compound & symmetry & theory & result \\
\hline
Rh4Ir3Zn & C2/m & r2SCAN & field gradient Vzz (Zn) -0.87 ×10²¹ V/m²; field gradient's asymmetry (Zn) 0.50; quadrupole coupling size (Zn) 2.57 MHz; highest NQR line (Zn) 0.738 MHz \\
Sc6Ag5In & Cmmm & r2SCAN & field gradient Vzz (In) -1.93 ×10²¹ V/m²; field gradient's asymmetry (In) 0.35; quadrupole coupling size (In) 36.0 MHz; highest NQR line (In) 5.93 MHz \\
C7H8N4S & P21 & r2SCAN+rVV10 & field gradient Vzz (S) 18.8 ×10²¹ V/m²; field gradient's asymmetry (S) 0.89; quadrupole coupling size (S) 31.6 MHz; highest NQR line (S) 17.8 MHz \\
Ba2GeBiAs & P21/m & r2SCAN+rVV10 & field gradient Vzz (Ge) -9.36 ×10²¹ V/m²; field gradient's asymmetry (Ge) 0.72; quadrupole coupling size (Ge) 44.4 MHz; highest NQR line (Ge) 7.08 MHz; field gradient Vzz (Bi) -62.3 ×10²¹ V/m²; field gradient's asymmetry (Bi) 1 \\
TaCoAl & P-62m & r2SCAN & field gradient Vzz (Ta) -21.4 ×10²¹ V/m²; field gradient's asymmetry (Ta) 0.70; quadrupole coupling size (Ta) 1643 MHz; highest NQR line (Ta) 334 MHz; field gradient Vzz (Al) 1.54 ×10²¹ V/m²; field gradient's asymmetry (Al) 0.05 \\
CoPd2F9 & C2 & r2SCAN+U & field gradient Vzz (Co) -8.09 ×10²¹ V/m²; field gradient's asymmetry (Co) 0.11; quadrupole coupling size (Co) 82.1 MHz; highest NQR line (Co) 17.6 MHz \\
La3Ge3Si2 & Cmcm & r2SCAN & field gradient Vzz (Si) -4.75 ×10²¹ V/m²; field gradient's asymmetry (Si) 0.09 \\
Sr2NiCuGe4 & Amm2 & r2SCAN & field gradient Vzz (Ni) 2.55 ×10²¹ V/m²; field gradient's asymmetry (Ni) 0.38; quadrupole coupling size (Ni) 10.0 MHz; highest NQR line (Ni) 5.12 MHz; field gradient Vzz (Cu) 2.13 ×10²¹ V/m²; field gradient's asymmetry (Cu) 0.07 \\
SrCuMnSe3 & Cmcm & r2SCAN & field gradient Vzz (Sr) 0.41 ×10²¹ V/m²; field gradient's asymmetry (Sr) 0.31; quadrupole coupling size (Sr) 3.00 MHz; highest NQR line (Sr) 0.496 MHz; field gradient Vzz (Cu) -0.71 ×10²¹ V/m²; field gradient's asymmetry (Cu) 0.15 \\
Rb6SnCl8 & R-3 & r2SCAN+rVV10 & field gradient Vzz (Rb) 1.78 ×10²¹ V/m²; field gradient's asymmetry (Rb) 0.87; quadrupole coupling size (Rb) 5.73 MHz; highest NQR line (Rb) 3.20 MHz; field gradient Vzz (Sn) 0.79 ×10²¹ V/m²; field gradient's asymmetry (Sn) 0.00 \\
CmSiO4 & I41/amd & r2SCAN & field gradient Vzz (Si) -1.90 ×10²¹ V/m²; field gradient's asymmetry (Si) 0.00; field gradient Vzz (O) -4.38 ×10²¹ V/m²; field gradient's asymmetry (O) 0.13; quadrupole coupling size (O) 2.71 MHz; highest NQR line (O) 0.811 MHz \\
Mg6RhPt2 & P-3m1 & r2SCAN & field gradient Vzz (Rh) 2.07 ×10²¹ V/m²; field gradient's asymmetry (Rh) 0.00 \\
C5H10Cl3MoO2 & P-1 & r2SCAN+rVV10 & field gradient Vzz (Mo) 13.0 ×10²¹ V/m²; field gradient's asymmetry (Mo) 0.07; quadrupole coupling size (Mo) 6.94 MHz; highest NQR line (Mo) 2.08 MHz \\
ThHfN2Se & P21/m & r2SCAN & field gradient Vzz (Th) 16.1 ×10²¹ V/m²; field gradient's asymmetry (Th) 0.76; quadrupole coupling size (Th) 1214 MHz; highest NQR line (Th) 334 MHz; field gradient Vzz (Hf) 34.7 ×10²¹ V/m²; field gradient's asymmetry (Hf) 0.18 \\
trinickel phosphide (Ni3P) & P42/n & r2SCAN & field gradient Vzz (P) -0.78 ×10²¹ V/m²; field gradient's asymmetry (P) 0.85 \\
Y2Ni4ZnGa3 & P-4m2 & r2SCAN & field gradient Vzz (Y) 3.33 ×10²¹ V/m²; field gradient's asymmetry (Y) 0.10; field gradient Vzz (Zn) -2.32 ×10²¹ V/m²; field gradient's asymmetry (Zn) 0.00; quadrupole coupling size (Zn) 6.84 MHz; highest NQR line (Zn) 2.05 MHz \\
Pd3Cd & I4/mmm & r2SCAN & field gradient Vzz (Cd) 0.13 ×10²¹ V/m²; field gradient's asymmetry (Cd) 0.00 \\
HfRh6Zn5 & Cmmm & r2SCAN & field gradient Vzz (Hf) 1.30 ×10²¹ V/m²; field gradient's asymmetry (Hf) 0.14; quadrupole coupling size (Hf) 106 MHz; highest NQR line (Hf) 22.7 MHz \\
CsNbWO6 & Imma & r2SCAN & field gradient Vzz (Cs) -0.26 ×10²¹ V/m²; field gradient's asymmetry (Cs) 0.54; quadrupole coupling size (Cs) 0.021 MHz; highest NQR line (Cs) 0.004 MHz; field gradient Vzz (Nb) -6.14 ×10²¹ V/m²; field gradient's asymmetry (Nb) 0.49 \\
Ag2TaNbO6 & P4/mmm & r2SCAN & field gradient Vzz (Ag) 0.00 ×10²¹ V/m²; field gradient Vzz (Ta) 0.074 ×10²¹ V/m²; field gradient's asymmetry (Ta) 0.00; quadrupole coupling size (Ta) 5.66 MHz; highest NQR line (Ta) 1.21 MHz; field gradient Vzz (Nb) -0.011 ×10²¹ V/m² \\
K2Sc2TiS6 & C2/m & r2SCAN & field gradient Vzz (K) -2.54 ×10²¹ V/m²; field gradient's asymmetry (K) 0.11; quadrupole coupling size (K) 3.70 MHz; highest NQR line (K) 1.85 MHz; field gradient Vzz (Sc) 0.27 ×10²¹ V/m²; field gradient's asymmetry (Sc) 0.27 \\
CsAmCl3 & P4/mbm & r2SCAN+rVV10 & field gradient Vzz (Cs) 6.69 ×10²¹ V/m²; field gradient's asymmetry (Cs) 0.61; quadrupole coupling size (Cs) 0.555 MHz; highest NQR line (Cs) 0.114 MHz \\
TlIn2PaSe4 & P2/m & r2SCAN+rVV10 & field gradient Vzz (Tl) -7.15 ×10²¹ V/m²; field gradient's asymmetry (Tl) 0.34 \\
Na2Cu2HfSe4 & C2/m & r2SCAN & field gradient Vzz (Na) -0.35 ×10²¹ V/m²; field gradient's asymmetry (Na) 1; quadrupole coupling size (Na) 0.884 MHz; highest NQR line (Na) 0.510 MHz; field gradient Vzz (Cu) 1.49 ×10²¹ V/m²; field gradient's asymmetry (Cu) 0.43 \\